Calculations on the reaction Zr* + 4 F* + 2 Hacnac(g) → Zr vacancy + ZrF2(acnac)2(g) + 2 HF(g) (acnac = 4-iminopent-2-en-2-olate) at a top Zr atom (originally bonded to 6 F; already out on the surface, 6.4 Å from its lattice site) on fluorinated ($\bar{1}$11) surface of monoclinic ZrO$_{2}$ with 18.0 F atoms per nm² (in a rebuilt form of the surface, 1.33 nm² cell) with ωB97M-V//r2SCAN+rVV10 (remark: r2SCAN+rVV10 missed its lab check on which materials etch; the surface has many rebuilt forms, and lower ones may exist; the surface is metastable, as it has a lower form) yield an overall reaction energy per atom removed of 2.34 eV.